First-principles data

We ran r2SCAN+rVV10 on InSn$_2$Se$_3$ (I4/mmm, tetragonal) and found that its occupation n_5s per In atom is 1.4, its centre of gravity of the occupied In 5s states with respect to the Fermi energy is -4.51 eV, its occupation n_5p per In atom is 1.4, its occupation n_5s per Sn atom is 1.9, its centre of gravity of the occupied Sn 5s states with respect to the Fermi energy is -6.27 eV and its occupation n_5p per Sn atom is 1.8. When Cs2MnTe3 (Cmcm) is calculated with r2SCAN+rVV10, the occupation n_5p per Cs atom is 6.0, the centre of gravity of the occupied Cs 5p states with respect to the Fermi energy is -8.58 eV, the occupation n_3d per Mn atom is 5.4, the centre of gravity of the occupied Mn 3d states with respect to the Fermi energy is -2.91 eV, the occupation n_5s per Te atom is 1.9 and the centre of gravity of the occupied Te 5s states with respect to the Fermi energy is -10.48 eV. We ran r²SCAN on LaCo$_4$Ge$_2$ (P4$_2$/mnm, tetragonal) and found that its occupation n_4s per Ge atom is 1.4, its centre of gravity of the occupied Ge 4s states with respect to the Fermi energy is -9.19 eV, its occupation n_4p per Ge atom is 3.2 and its centre of gravity of the occupied Ge 4p states with respect to the Fermi energy is -3.40 eV. When NaIn(SeO$_4$)$_2$ (C2/m, monoclinic) is calculated with r²SCAN, the occupation n_5s per In atom is 0.5, the mean energy of the filled indium 5s states measured from the valence band edge is -6.03 eV, the occupation n_5p per In atom is 0.7, the mean energy of the filled indium 5p states measured from the valence band edge is -4.64 eV, the occupation n_4p per Se atom is 1.4 and the mean energy of the filled selenium 4p states measured from the valence band edge is -5.36 eV.